Q: What does PBEsol give for CuTi2Sb3 (space group #115)?
A: The DOS near E_F (about ±0.4 eV) is 0.732 states/eV per atom.

Task: estimate the HSE06 result for trigonal barium disilicide.
Answer: DOS near E_F (about ±0.4 eV) 0.210 states/eV per atom

Q: What does PBEsol+SOC give for PrCoCuB2 (space group F222)?
A: The DOS near E_F (about ±0.4 eV) is 1.642 states/eV per atom, the maximum spin magnetic moment on a single atom is 1.809 Bohr magnetons and the largest orbital moment magnitude on any atom is 1.515 Bohr magnetons.

Q: What does PBEsol give for ZrGeSb (space group P4/nmm)?
A: The DOS near E_F (about ±0.4 eV) is 0.343 states/eV per atom and the highest Gamma-point phonon wavenumber of the calculated cell is 219.9 cm⁻¹.

Q: What does PBEsol give for La4SeO3 (space group Pm-3m)?
A: The DOS near E_F (about ±0.4 eV) is 0.516 states/eV per atom, the Hill shear modulus is 58.09 GPa, the Young's modulus (Voigt–Reuss–Hill average) is 148.0 GPa, the highest Gamma-point phonon wavenumber of the calculated cell is 317.2 cm⁻¹, the alloy formation enthalpy from the Fm-3m parent compounds LaSe and LaO is 354.4 meV/atom and the ν_VRH is 0.274.

Q: What does HSE06 give for Cu4AlGaS6 (space group Cm) (+2.4% biaxial strain in the (001) plane)?
A: The DOS near E_F (about ±0.4 eV) is 0.380 states/eV per atom, the E_strain is 8.653 meV/atom and the average of the two in-plane principal stresses (tension taken as positive) is 3.008 GPa.

Task: estimate the r2SCAN+D3(BJ)-ATM result for Y3Bi5O4 (space group #5).
Answer: DOS near E_F (about ±0.4 eV) 0.329 states/eV per atom

Task: estimate the r2SCAN+rVV10 result for MgScNi4 (space group #216).
Answer: DOS near E_F (about ±0.4 eV) 0.785 states/eV per atom

Q: What does optB86b-vdW give for TaCo3 (space group #69)?
A: The DOS near E_F (about ±0.4 eV) is 1.240 states/eV per atom, the spin polarisation near the Fermi level is -34.47 % and the maximum spin magnetic moment on a single atom is 0.893 Bohr magnetons.

Q: What does PBEsol give for Li3ScPd4 (space group #229)?
A: The DOS near E_F (about ±0.4 eV) is 0.266 states/eV per atom, the Hill shear modulus is 41.85 GPa, the Young's modulus (Voigt–Reuss–Hill average) is 109.7 GPa, the highest Gamma-point phonon wavenumber of the calculated cell is 432.0 cm⁻¹, the alloy formation enthalpy from the Pm-3m parent compounds ScPd and LiPd is -62.23 meV/atom and the ν_VRH is 0.311.

Task: estimate the r2SCAN result for Hf2Ti3NbN6 (space group P-6m2).
Answer: DOS near E_F (about ±0.4 eV) 0.326 states/eV per atom

Q: What does optPBE-vdW give for BaSr3Ni4Si4 (space group #107) (+2.25% biaxial strain in the (100) plane)?
A: The DOS near E_F (about ±0.4 eV) is 0.717 states/eV per atom and the average of the two in-plane principal stresses (tension taken as positive) is 1.238 GPa.